Simulation summary

formula, space group, system, method, result
La3SeO3, #148, -, SevenNet-l3i5 (machine-learned potential), Hill shear modulus 35.59 GPa; Hill Young's modulus EH 92.46 GPa; c11 128.6 GPa; c12 64.70 GPa; c13 45.01 GPa; c33 125.1 GPa
Nb2Mn3Al, #123, -, PET-OMat-S (machine-learned potential), Hill shear modulus 75.61 GPa; Hill Young's modulus EH 196.5 GPa; c11 271.1 GPa; c12 104.3 GPa; c13 103.0 GPa; c33 308.0 GPa
In6P2AsSb3, #156, -, DFT-PBEsol, Hill shear modulus 23.43 GPa; Hill Young's modulus EH 60.85 GPa; c11 83.74 GPa; c12 36.59 GPa; c13 28.07 GPa; c33 100.3 GPa
Mg2ZnCdO4, #1, P1-type ordering, SevenNet-0 (machine-learned potential), Hill shear modulus 57.48 GPa; Hill Young's modulus EH 152.6 GPa; frequency of the highest optical mode at Γ in the computed cell 524.7 cm⁻¹; energy relative to the C2/m ordering 0.132 meV per atom; polycrystalline Poisson's ratio ν (Hill average) 0.327; polycrystalline P-wave velocity 6.344 km/s
Cd4SnS5, #166, -, MACE-MPA-0 (machine-learned potential), Hill shear modulus 26.77 GPa; Hill Young's modulus EH 70.97 GPa; c11 99.72 GPa; c12 49.77 GPa; c13 51.88 GPa; c33 104.2 GPa
Cd8SeTe7, #25, constrained to the Hg8SeTe7 lattice, DFT-r2SCAN, Hill shear modulus 14.32 GPa; Hill Young's modulus EH 38.33 GPa; polycrystalline Poisson's ratio ν (Hill average) 0.338; polycrystalline P-wave velocity 3.239 km/s; shear sound speed (polycrystalline) 1.601 km/s
CoPt12Ni3, #123, -, EAM (force field), Hill shear modulus 75.85 GPa; Hill Young's modulus EH 208.0 GPa; c11 338.7 GPa; c12 235.1 GPa; c13 235.0 GPa; c33 338.5 GPa
MgCdHg2Te4, #156, -, PET-OMat-S (machine-learned potential), Hill shear modulus 12.61 GPa; Hill Young's modulus EH 33.48 GPa; c11 50.99 GPa; c12 27.11 GPa; c13 19.69 GPa; c33 56.55 GPa
Mn4Ga2GeC, #164, -, SevenNet-l3i5 (machine-learned potential), Hill shear modulus 41.76 GPa; Hill Young's modulus EH 108.5 GPa; c11 108.9 GPa; c12 53.07 GPa; c13 89.75 GPa; c33 215.1 GPa
CaCdSn, #194, -, SevenNet-0 (machine-learned potential), Hill shear modulus 11.22 GPa; Hill Young's modulus EH 30.31 GPa; c11 62.35 GPa; c12 40.87 GPa; c13 25.22 GPa; c33 30.95 GPa
ScNi3B2, #191, -, PET-OMat-S (machine-learned potential), Hill shear modulus 108.5 GPa; Hill Young's modulus EH 276.7 GPa; c11 335.4 GPa; c12 121.1 GPa; c13 147.5 GPa; c33 342.5 GPa
Mg3Cd2ZnTe6, #156, -, MACE-MPA-0+D3(BJ) (machine-learned potential), Hill shear modulus 12.36 GPa; Hill Young's modulus EH 33.69 GPa; c11 58.81 GPa; c12 35.85 GPa; c13 27.11 GPa; c33 71.82 GPa
Hf4NbN4, I4/m, -, MACE-MPA-0 (machine-learned potential), Hill shear modulus 114.5 GPa; Hill Young's modulus EH 297.8 GPa; c11 380.8 GPa; c12 196.7 GPa; c13 149.1 GPa; c33 483.6 GPa
1T-hafnium diselenide, -, -, optPBE-vdW, Hill shear modulus 20.10 GPa; Hill Young's modulus EH 49.15 GPa; relative energy vs. the Pnma polymorph -259.9 meV per atom; polycrystalline Poisson's ratio ν (Hill average) 0.223
Li2InAlS2TeSe, #1, -, PET-MAD-S 1.6 (machine-learned potential), Hill shear modulus 18.41 GPa; Hill Young's modulus EH 47.33 GPa; polycrystalline Poisson's ratio ν (Hill average) 0.285; polycrystalline P-wave velocity 4.119 km/s; shear sound speed (polycrystalline) 2.257 km/s; Debye temperature from elastic constants 258.0 K
KIrO2, P-3m1, -, Hartree-Fock+SOC, Hill shear modulus 61.71 GPa; Hill Young's modulus EH 159.9 GPa; c11 293.8 GPa; c12 93.82 GPa; c13 38.00 GPa